a Sr5N2S2(010) slab in C2/m, No. 12 (9.7-Å-thick slab) was studied in DFT-PBEsol, where its theoretical Eg (direct) equals 0.776 eV.